| formula | space group | method | theoretical band gap [eV] |
|---|---|---|---|
| Hf2FeMg | P4/mmm, No. 123 | PBEsol+SOC | 0.00 |